First-principles data

According to r2SCAN+rVV10, Cs2Sn(NH2)6 in P-3 has a Pugh's ratio B/G of 1.70, a P-wave velocity VP of 3.01 km/s, a transverse sound velocity of 1.73 km/s, a mean sound velocity vm of 1.92 km/s, a TD of 258 K and a κph,min of 0.74 W/(m K).
According to r2SCAN, NiRu2Ir9 in P4/mmm has an electronic DOS at the Fermi energy of 0.85 per eV per atom.
According to r2SCAN, Ca2Pt5InAl2 in P4/mbm has an unscreened Drude plasma energy of 5.00 eV, a smallest principal Drude plasma energy ħω_p of 4.01 eV, a ħω of the lowest plasmon of 15.70 eV, a localized surface plasmon resonance quality factor −ε1/ε2 at 633 nm of 0.77, an αs (opaque sample) of 31 % and a visible light transmission (VLT) through a 10 nm film of 30 %.
At the r2SCAN level, Y6GeSe5 in C2/m shows an unscreened Drude plasma energy of 4.56 eV, a smallest principal Drude plasma energy ħω_p of 4.33 eV, a ħω of the lowest plasmon of 1.86 eV, a width of the transparency window above the plasmon of 0.00 eV, an αs (opaque sample) of 47 % and a visible light transmission (VLT) through a 10 nm film of 70 %.
At the r2SCAN+U+rVV10 level, Fe2ZrI8 in C2/m shows a volume of 39.0 Å3/atom.
According to r2SCAN, Ir-193 Mossbauer data on Ca3IrGa3 in C2/m has an iridium isomer shift referenced to metallic iridium of 0.47 mm/s.
At the r2SCAN+rVV10 level, C24H40N2O12 in P-1 shows an E_hull of 150 meV/atom, a crystal binding energy relative to isolated atoms of 4.55 eV atom⁻¹ and a theoretical density of 1.41 g cm⁻³.
At the r2SCAN level, Y5In4Al in P4/mmm shows an Al 3p orbital occupancy per atom of 2.2 and a centroid of the occupied Al 3p PDOS (EF = 0) of -2.30 eV.